{"formula": "TaSi", "sg": "P63/mmc", "xc": "r2SCAN", "remark": "without LO-TO splitting", "highest Γ-point phonon frequency [cm^-1]": 465}
{"formula": "Cs2SnI6 double perovskite", "case": "-1% biaxial strain parallel to (001)", "xc": "WC", "remark": "without LO-TO splitting", "highest Γ-point phonon frequency [cm^-1]": 164}
{"formula": "Cd3 Na1", "sg": "Pm-3m", "xc": "PET-MAD-S 1.6 (machine-learned potential)", "remark": "without LO-TO splitting", "highest Γ-point phonon frequency [cm^-1]": 185}
{"formula": "Br2 N2 Nb1 Sc1", "sg": "P-6m2", "xc": "MACE-MPA-0 (machine-learned potential)", "remark": "without LO-TO splitting", "highest Γ-point phonon frequency [cm^-1]": 945}
{"formula": "WTeO6", "sg": "P4/mbm", "xc": "PET-MAD-S 1.6 (machine-learned potential)", "remark": "without LO-TO splitting", "highest Γ-point phonon frequency [cm^-1]": 1022}
{"formula": "C1 Ge3 Pb2 Si2", "sg": "Amm2", "xc": "PET-OMat-S (machine-learned potential)", "remark": "without LO-TO splitting", "highest Γ-point phonon frequency [cm^-1]": 884}
{"formula": "HfSn2SiO8", "sg": "P3m1", "xc": "SevenNet-0 (machine-learned potential)", "remark": "without LO-TO splitting", "highest Γ-point phonon frequency [cm^-1]": 1068}
{"formula": "Hf1 Ni1 Si4 Ti2", "sg": "Pm", "xc": "PET-OMat-S (machine-learned potential)", "remark": "without LO-TO splitting", "highest Γ-point phonon frequency [cm^-1]": 434}
{"formula": "melonite (NiTe2)", "case": "-3% [0001] uniaxial strain, lateral dimensions fixed", "xc": "LDA", "remark": "without LO-TO splitting", "highest Γ-point phonon frequency [cm^-1]": 232}
{"formula": "PtIn2", "sg": "Fm-3m", "xc": "PBE", "remark": "without LO-TO splitting", "highest Γ-point phonon frequency [cm^-1]": 129}
{"formula": "La2Mn2O7", "sg": "Fd-3m", "xc": "PBEsol", "remark": "without LO-TO splitting", "highest Γ-point phonon frequency [cm^-1]": 601}
{"formula": "N2 Si1 Zn1", "sg": "P3m1", "xc": "PBEsol", "remark": "without LO-TO splitting", "highest Γ-point phonon frequency [cm^-1]": 1003}
{"formula": "HfWZr2Si4", "sg": "Pm", "xc": "PET-OMat-S (machine-learned potential)", "remark": "without LO-TO splitting", "highest Γ-point phonon frequency [cm^-1]": 406}
{"formula": "Au6 Hg1 Sn1", "sg": "R-3m", "xc": "SevenNet-l3i5 (machine-learned potential)", "remark": "without LO-TO splitting", "highest Γ-point phonon frequency [cm^-1]": 111}
{"formula": "Ge5 Si1", "sg": "Imm2", "xc": "r2SCAN", "remark": "without LO-TO splitting", "highest Γ-point phonon frequency [cm^-1]": 396}
{"formula": "CdSiBi2", "sg": "I-42d", "xc": "PBEsol", "remark": "without LO-TO splitting", "highest Γ-point phonon frequency [cm^-1]": 296}
{"formula": "As1 O4 Sc1", "sg": "I-4", "xc": "revPBE+D3(BJ)-ATM", "remark": "without LO-TO splitting", "highest Γ-point phonon frequency [cm^-1]": 883}
{"formula": "Mg2 Se1 Te1", "sg": "Pmn2_1", "xc": "r2SCAN", "remark": "without LO-TO splitting", "highest Γ-point phonon frequency [cm^-1]": 297}
{"formula": "Ga1 Li1 Mo2 O8", "sg": "P-1", "case": "-3.6% biaxial strain parallel to (010)", "xc": "PBEsol", "remark": "without LO-TO splitting", "highest Γ-point phonon frequency [cm^-1]": 984}
{"formula": "Hg4MgSeTe4", "sg": "I-4", "xc": "PBEsol", "remark": "without LO-TO splitting", "highest Γ-point phonon frequency [cm^-1]": 252}
{"formula": "Al1 Hf2 K1 O6", "sg": "Amm2", "xc": "SevenNet-0 (machine-learned potential)", "remark": "without LO-TO splitting", "highest Γ-point phonon frequency [cm^-1]": 901}
{"formula": "half-Heusler MgAuSn", "case": "P = 1.5 GPa", "xc": "PET-MAD-S 1.6 (machine-learned potential)", "remark": "without LO-TO splitting", "highest Γ-point phonon frequency [cm^-1]": 222}
{"formula": "O3 Ti1 Zn1", "sg": "Pna2_1", "case": "+3% biaxial strain parallel to (001)", "xc": "r2SCAN", "remark": "without LO-TO splitting", "highest Γ-point phonon frequency [cm^-1]": 769}
{"formula": "TiS", "sg": "P-6m2", "xc": "PBEsol", "remark": "without LO-TO splitting", "highest Γ-point phonon frequency [cm^-1]": 388}
{"formula": "hcp Co", "case": "-3% biaxial strain parallel to (0001)", "xc": "MEAM (force field)", "remark": "without LO-TO splitting", "highest Γ-point phonon frequency [cm^-1]": 268}
{"formula": "WO3", "sg": "Pm-3m", "xc": "PET-OMAD-S (machine-learned potential)", "remark": "without LO-TO splitting", "highest Γ-point phonon frequency [cm^-1]": 582}
{"formula": "O6 Pb2 Ru1 Sn1", "sg": "P4/mmm", "xc": "MACE-MPA-0 (machine-learned potential)", "remark": "without LO-TO splitting", "highest Γ-point phonon frequency [cm^-1]": 704}
{"formula": "cubic SrSnO3", "sg": "Pm-3m", "xc": "rigid-ion Morse (force field)", "remark": "without LO-TO splitting", "highest Γ-point phonon frequency [cm^-1]": 722}
{"formula": "Cd2 Se1 Te1", "sg": "P-4m2", "xc": "MACE-MPA-0 (machine-learned potential)", "remark": "without LO-TO splitting", "highest Γ-point phonon frequency [cm^-1]": 148}
{"formula": "Si1 Sn1", "sg": "F-43m", "xc": "PBEsol", "remark": "without LO-TO splitting", "highest Γ-point phonon frequency [cm^-1]": 344}
{"formula": "GeSi7", "sg": "Pm", "case": "+4.5% shear strain between [010] and [100]", "xc": "Tersoff (force field)", "remark": "without LO-TO splitting", "highest Γ-point phonon frequency [cm^-1]": 535}
{"formula": "Ba1 Mg2 S3", "sg": "Cmcm", "xc": "PET-OMat-S (machine-learned potential)", "remark": "without LO-TO splitting", "highest Γ-point phonon frequency [cm^-1]": 461}